Simulation summary

crystal, symmetry, case, method, result
Zr-Hf-Ru compound Zr4HfRu, P4/mmm, -, PET-MAD-S 1.6 (machine-learned potential), C44 58.19 GPa; ν_VRH 0.287; longitudinal wave velocity of the polycrystalline aggregate 4.226 km s⁻¹; v_t (polycrystal) 2.308 km s⁻¹; Debye temperature (elastic) 276.7 K
Rb2AsBr5, I4mm, -, DFT-PBEsol, bulk modulus K 11 GPa
Zr-Cu-Pd-Al compound ZrCuPdAl, F-43m, cell parameters taken from ZrIrPdAl, DFT-r2SCAN, DOS within ~0.2 eV of E_F 0.388 states/eV per atom; average electron speed at the Fermi level 4.699 10⁵ m/s; Drude plasma energy ħω_p averaged over directions 3.841 eV; direction-averaged ρλ 17.14 10⁻¹⁶ Ω m²
MgCdZn2Se3S, Cm, -, CAM-B3LYP, v_t (polycrystal) 2.386 km s⁻¹; Debye temperature (elastic) 273.9 K
manganese iridium cobalt germanide MnIrCoGe, F-43m, at a pressure of 6 GPa, WC, net spin moment 1.25 μB/atom
Mg-Ti-Pt-Cu compound MgTiPtCu, F-43m, -, DFT (LDA), DOS within ~0.2 eV of E_F 0.824 states/eV per atom; average electron speed at the Fermi level 3.054 10⁵ m/s
In6PSb3As2, C2, -, PET-MAD-S 1.6 (machine-learned potential), E_form -0.28 eV atom⁻¹
calcium gold zinc silicide CaAuZn2Si, I4mm, -2.4% [100] uniaxial strain, DFT-r2SCAN, volume 18.4 Å³/atom